| Crystal | Space group | System | Method | Remark | E_strain [meV per atom] |
|---|---|---|---|---|---|
| Au | Fm-3m | +1.5% uniaxial strain along [111] | PBEsol | doubtful | 0.566 |